formula & case & method & remark & Bader net charge on hydrogen [e] \\
\hline
O vacancy holding one H in amorphous Ga-Sn oxide (Ga:Sn = 1:1) & charge 0, H coordinated by Ga at 1.55 Å and Sn at 2.33 Å, nearest-neighbour O of H at 2.31 Å & r2SCAN meta-GGA & a learned potential made the glass & -0.42 \\